Calculations on Ho on Ca's site in Sr5CaAl2O8F2 (space group Fmm2) with r2SCAN with HSE06 band edges (remark: further charges may be stable) yield an emission bandwidth at 300 K for hole capture by a center of charge 0 of 0.65 eV.

With r2SCAN+rVV10, we obtain for the (332) surface of Ba3P2 (space group Ia-3) (ending in Ba over Ba, half a plane of P, Ba2P2, Ba3P2 (out of Ba5P2) and Ba, from the bulk band edges) an ionization potential of 2.71 eV.